Simulation summary

r2SCAN run on ScPd5Si (space group P4/mmm, #123) finished: incompressibility = 170 GPa
r2SCAN run on ZnPdO3 (space group R-3, #148) finished: average volume per atom = 10.6 Å³/atom
r2SCAN run on Li2Al2W3TeO16 (space group P1) finished: average volume per atom = 10.3 Å³/atom
r2SCAN run on ZrGaAl2 (space group I4/mmm, #139), (112) slab finished: surface energy per unit area = 1.51 J m-2
r2SCAN run on Ag4MgAl3O8 (space group R-3m, #166) finished: shear elastic modulus = 59 GPa, Young's modulus = 158 GPa
r2SCAN run on MgZnSnIrSbO8 (space group P2, #3), (100) slab finished: surface energy per unit area = 0.61 J m-2
r2SCAN+rVV10 run on titanium dioxide (space group Pm-3m, #221) finished: Raman shift of the strongest line above 50 cm⁻¹ = 520 cm^-1, Raman scattering efficiency of the strongest peak above 50 cm⁻¹ = 632.7 10⁻⁹ per cm and steradian, Raman efficiency summed over all non-longitudinal modes above 50 cm⁻¹ = 2038.3 10⁻⁹ per cm and steradian, area fraction of the strongest peak in the Raman spectrum = 31 %, maximum zone-center phonon frequency without the nonanalytic correction = 927 cm^-1; vs experiment: TiO2 (rutile, P42/mnm): highest zone-centre phonon = 826 cm⁻¹ (B2g, highest Raman-active mode)
r2SCAN run on ScAl7O12 (space group Pc, #7) finished: E_f = -3.33 eV/atom